formula, symmetry, system, method, Debye temperature derived from elastic moduli [K]
In2Ga3As2Sb3, Imm2, -, SevenNet-0 (machine-learned potential), 190.4
ScHfAu4Si2, Amm2, at the lattice parameters of ScHfPt4Si2, DFT (r2SCAN), 292.5